First-principles data

A neutral missing sodium atom (VNa) in KNaGdTaO5 in P4/nmm, No. 129 (in the sodium-rich limit) was studied in r2SCAN meta-GGA, where its energy of formation with atoms fixed at their unrelaxed positions equals 4.60 eV and its total moment difference (final − initial) equals -1 μ_B.

Within r2SCAN meta-GGA, a random substitutional alloy of LaTi1.5Cr0.5Al20 in Fd-3m, No. 227 is found to have an average nearest-neighbor distance d(Ti–Al) of 2.71 Å and an average nearest-neighbor distance d(Cr–Al) of 2.68 Å.

ordered ZnSe0.5S0.5 (001) in P-4m2, No. 115 (a half-occupied layer of Zn termination above S, from the bulk band edges) was studied in r2SCAN meta-GGA, where its CBM depth below vacuum equals 3.5 eV.

Within r2SCAN meta-GGA, a substitutional silicon impurity at the indium site adjacent to a missing arsenic atom (SiIn–VAs) in CuAu-I ordered In0.5Ga0.5As in P-4m2, No. 115 (atomically ordered alloy) is found to have a metastable (2+/+) defect level above the top of the valence band of 0.28 eV.